[DFT-r2SCAN] Ag4Al7 (P1), neutral aluminum antisite on the silver site (site 3 of 4), 33-atom cell, Al-rich growth conditions: formation energy = 0.16 eV
[DFT-PBEsol] BiSO3F(0 1 0) surface (P21/m), d_slab = 7.1 Å: conduction band minimum below the vacuum level = 3.23 eV
[PET-OMat-S (machine-learned potential)] InAlAsSb (R3m), tellurium-on-antimony substitution (next to 1 Al and 3 In), 1 out of 8: energy of substitution = -0.47 eV
[rVV10] MnI4 (P-1), rhenium-on-manganese substitution, 1 out of 6 (remark: doubtful: the moment doesn't fit the electron count, so bands are partly filled on this k-mesh): M_tot per cell = 18.2 μB, largest single-site spin moment (m_max) = 3.298 μB
[DFT-PBEsol] LiAuP2 (Cc), neutral lithium antisite on the phosphorus site (5-fold site), 32 atoms per supercell: average outward displacement of the defect's nearest neighbors = -0.131 Å, maximum host-atom displacement = 0.757 Å
[DFT-PBEsol] Pt5B2 (C2/c): lowest ω_opt(Γ) (< 0 if imaginary) = 54.15 cm-1
[DFT-r2SCAN] Fr2WBr6, (111)-cut slab, ca. 12 Å thick, in the ordered crystal's own setting, outermost Br sites occupied by I: mean density of states in a window of roughly ±0.2 eV centred on EF = 1.215 states/eV per atom
[DFT-HSE06] GaAl2N2P (P3m1), (11-20) surface, 10.0 Å film: calculated E_gap = 1.10 eV
[PET-OMat-S (machine-learned potential)] Ga4BP5 (R3m): E_f = -0.27 eV/atom
[SCAN] Sn3SbBi3 (P-1): mean density of states in a window of roughly ±0.4 eV centred on EF = 0.527 states/eV per atom
[DFT-r2SCAN] titanium orthosilicate (TiSiO4) (F-43m), neutral silicon monovacancy, 24 atoms per supercell: average outward displacement of the defect's nearest neighbors = -0.056 Å, maximum host-atom displacement = 0.056 Å
[r²SCAN+SOC] LaPt(1 1 0) surface (Fm-3m), d_slab = 12.6 Å: work function Φ = 3.17 eV
[PET-OMAD-S (machine-learned potential)] Mg4Hf3ZrCu3AgIn4 (R3m): S-wave velocity of the polycrystalline material = 1.823 km/s, θD from the mean sound velocity = 229.8 K
[DFT-PBEsol] InTeS (P21/c), (010) surface, 10.4 Å film: conduction band minimum below the vacuum level = 4.60 eV
[DFT-HSE06] Y3ScC2Se2 (P3m1), (11-20) surface, 3.7 Å film: surface formation energy = 0.99 J m-2
[TM] Ir3Rh, (111) film, about 9 Å thick (remark: doubtful): mean density of states in a window of roughly ±0.2 eV centred on EF = 1.143 states/eV per atom
[RS-DDH] Sb2Se2Te (R-3m), Ni substituting for Sb, 1 in 26 (remark: doubtful: the k-mesh, or the interpolation on it, may be too coarse): calculated maximum bandgap in the neighbourhood of the Fermi energy = 0.470 eV, M_tot per cell = 3 μB
[DFT-HSE06] Y4CuSeS2 (P2/m), scandium-on-yttrium substitution (next to 2 Cu, 3 S and 1 Se), 1 out of 16: mean density of states in a window of roughly ±0.4 eV centred on EF = 0.440 states/eV per atom
[DFT-r2SCAN] CaCu4In (F-43m), neutral Ca-on-In antisite, 24-atom cell: mean density of states in a window of roughly ±0.4 eV centred on EF = 0.358 states/eV per atom
[rev-vdW-DF2] InAl2Ga3Se5S (Cm): harmonic mean of the directional hole effective masses = 0.280 m₀, ΔH_mix relative to InGa5Se5S (Cm) and InAl5Se5S (Cm) = -7.718 meV/atom
[DFT-r2SCAN] TiNb10 (C2/m): minimum atomic pair distance r_min = 2.826 Å
[DFT-r2SCAN] ScNiCu (I4mm), palladium-on-copper substitution, 1 out of 9: energy of substitution = -0.75 eV
[r²SCAN+D3(BJ)] SbP5 (Cm), Te substituting for P (site 2 of 5), 1 in 30: lattice constant a = 12.76 Å, length of lattice vector b = 3.574 Å, unit-cell parameter c = 5.640 Å, average of the 3 shortest interatomic distances from the doping site = 2.709 Å, ΔV/V (per-atom volumes) = -0.651 %
[r²SCAN-L] NbW3Mo2C3 (P3m1): mean density of states in a window of roughly ±0.4 eV centred on EF = 0.450 states/eV per atom